crystal	system	functional	remark	E_m of the Mo self-interstitial along [-111] [eV]	E_m of the Mo self-interstitial along [1-12] [eV]
Mo self-diffusion along the coincidence interface of Mo(110) with N-terminated WC-type TaN(0001)	matched at 15:14 surface cells, rotated by 0.4°, TaN strained by 1.4% and -0.7%	RPBE	the same calculation in r2SCAN missed its lab check; an idealized interface; may depend on the cell's width	3.69	3.69